DFT results

Task: estimate the DD-r2SCAN result for the Au(Ti) defect in tetragonal SrTiO₃ (I4/mcm, No. 140) (M_tot = 1 μ_B at q = 0, M_tot = 0 μ_B at q = -1) (remark: one charge is never the lowest (negative U); depends on the cell's size; may include a distortion of the host itself).
Answer: mass-weighted displacement ΔQ between the charge states (0/-1) 4.43 amu^½ Å and largest displacement of an atom between the charge states (0/-1) 0.41 Å

Q: What does HISS give for a N(O)-Hᵢ pair in monoclinic Ga₂O₃ (3-coordinate O site, mean O–Ga bond length 1.87 Å, spin-only moments 0 μB (charge +2) and 1 μB (charge +1), charge +1 in a higher-lying local minimum) (remark: one charge is never the lowest (negative U); the pair isn't bound at some charges)?
A: The mass-weighted displacement ΔQ between the charge states (+2/+1) is 4.31 amu^½ Å and the largest displacement of an atom between the charge states (+2/+1) is 0.59 Å.

Task: estimate the HISS result for the Ag(Ge) defect in tetragonal GeO₂ (M_tot = 1 μ_B at q = 0, M_tot = 2 μ_B at q = -1).
Answer: mass-weighted displacement ΔQ between the charge states (0/-1) 1.15 amu^½ Å and largest displacement of an atom between the charge states (0/-1) 0.10 Å

Task: estimate the hybrid DFT (HSE06) result for oxygen vacancy near the Al₂O₃/Si(001) interface (2.3 Å inside the a-Al₂O₃ layer, measured from interface 2 at the lower Si (001) face, site with 3 Al neighbours) (remark: one site in one model; includes a wider rearrangement of the stack; not converged with the cell's size; a lower structure may be missing; this method missed its lab check; includes rebonding).
Answer: mass-weighted displacement ΔQ between the charge states (+2/+1) 12.7 amu^½ Å

Task: estimate the HISS result for Ge on Al's site next to a vacancy of O in alpha-Al2O3 (R-3c) (net spin 1 μB at charge 0 and 0 μB at charge -1).
Answer: mass-weighted displacement ΔQ between the charge states (0/-1) 1.82 amu^½ Å and largest displacement of an atom between the charge states (0/-1) 0.21 Å

Q: What does HISS give for the Cr(Ti) defect in anatase (TiO₂) (M_tot = 1 μ_B at q = +1, M_tot = 2 μ_B at q = 0)?
A: The mass-weighted displacement ΔQ between the charge states (+1/0) is 2.80 amu^½ Å and the largest displacement of an atom between the charge states (+1/0) is 0.28 Å.

Task: estimate the HISS result for an Al(Si)-Zr(Si) pair in low quartz (SiO₂) (M_tot = 1 μ_B at q = 0, M_tot = 0 μ_B at q = -1) (remark: the pair isn't bound at some charges).
Answer: mass-weighted displacement ΔQ between the charge states (0/-1) 3.28 amu^½ Å and largest displacement of an atom between the charge states (0/-1) 0.36 Å

Task: estimate the hybrid DFT (HSE06) result for interstitial O near the interface of SiO2 on Si(111) (2.9 Å into the amorphous SiO2 from interface 1, bonded to 1 O + 1 Si at charge 0, bonded to 2 Si at charge -2) (remark: one site in one model; a metastable level; this method missed its lab check; includes rebonding).
Answer: mass-weighted displacement ΔQ between the charge states (0/-1) 6.1 amu^½ Å

Q: What does hybrid DFT (HSE06) give for a Ti(Si)-Va(N) pair in β-Si₃N₄ (P6₃/m, No. 176) (3-coordinate N site, mean N–Si bond length 1.73 Å, spin-only moments 0 μB (charge +3) and 1 μB (charge +2), charge +3 in a higher-lying local minimum) (remark: one charge is never the lowest (negative U))?
A: The mass-weighted displacement ΔQ between the charge states (+3/+2) is 3.49 amu^½ Å and the largest displacement of an atom between the charge states (+3/+2) is 0.59 Å.

Q: What does HISS give for the Cl(P) defect in zinc blende GaP (F4̄3m, No. 216) (M_tot = 1 μ_B at q = +1, M_tot = 0 μ_B at q = 0) (remark: one charge is never the lowest (negative U))?
A: The mass-weighted displacement ΔQ between the charge states (+1/0) is 12.44 amu^½ Å and the largest displacement of an atom between the charge states (+1/0) is 0.93 Å.

Q: What does hybrid DFT (HSE06) give for H_i near the amorphous-SiO₂/β-Ga₂O₃(010) heterointerface (host a-SiO₂, depth from interface 1: 3.4 Å, bonded neighbors: 1 O at q = +1, 1 Si at q = -1) (remark: one site in one model; a metastable level; its depth differs with its charge; this method missed its lab check; includes rebonding)?
A: The mass-weighted displacement ΔQ between the charge states (0/-1) is 8.5 amu^½ Å.

Q: What does HISS give for the Bi(Ga) defect in cubic GaAs (M_tot = 1 μ_B at q = +1, M_tot = 0 μ_B at q = 0)?
A: The mass-weighted displacement ΔQ between the charge states (+1/0) is 1.40 amu^½ Å and the largest displacement of an atom between the charge states (+1/0) is 0.06 Å.

Task: estimate the DFT (r2SCAN) result for the Nᵢ defect in HfZrO₄ (Pc, No. 7) (M_tot = 0 μ_B at q = +5, M_tot = 1 μ_B at q = +4, metastable state at q = +4) (remark: one charge is never the lowest (negative U); an unsure charge correction; one charge would lose its carrier to a band; a lower structure may be missing).
Answer: mass-weighted displacement ΔQ between the charge states (+5/+4) 5.71 amu^½ Å and largest displacement of an atom between the charge states (+5/+4) 0.68 Å

Q: What does hybrid DFT (HSE06) give for the N(O) defect in cubic Sc₂O₃ (M_tot = 1 μ_B at q = 0, M_tot = 0 μ_B at q = -1)?
A: The mass-weighted displacement ΔQ between the charge states (0/-1) is 1.66 amu^½ Å and the largest displacement of an atom between the charge states (0/-1) is 0.12 Å.

Q: What does hybrid DFT (HSE06) give for the Si(Hf) defect in HfO₂ (Pca2₁, No. 29) (M_tot = 1 μ_B at q = -1, M_tot = 0 μ_B at q = -2)?
A: The mass-weighted displacement ΔQ between the charge states (-1/-2) is 2.43 amu^½ Å and the largest displacement of an atom between the charge states (-1/-2) is 0.16 Å.

Task: estimate the hybrid DFT (HSE06) result for a vacant In site near the interface of Al₂O₃ with In-terminated InP(001) (IF 1, upper cation-terminated (001) InP face against Al₂O₃, depth 0.2 Å in InP, NN: 3 O, 2 P) (remark: one site in one model; the defect moves or rebonds away from this site; includes a wider rearrangement of the stack; this method missed its lab check; includes rebonding).
Answer: mass-weighted displacement ΔQ between the charge states (+3/+1) 21.8 amu^½ Å